Computed values

Compound	Theory	Remark	hop frequency per pathway along the bottom of the step at 25 °C [s⁻¹]	hop frequency per pathway along the bottom of the step at 100 °C [s⁻¹]	hop frequency per pathway along the bottom of the step at 250 °C [s⁻¹]	hop frequency per pathway along the bottom of the step at 400 °C [s⁻¹]
lone copper adatom at a close-packed step on Cu(100) whose edge has tin in every second site	transition-state theory on RPBE with r2SCAN+rVV10's prefactor	the same calculation in r2SCAN+rVV10 missed its lab check on barriers; the adatom is metastable, as it's lower once it enters or rearranges the surface; the added element's arrangement is assumed	7.4e+06	1e+08	2e+09	1e+10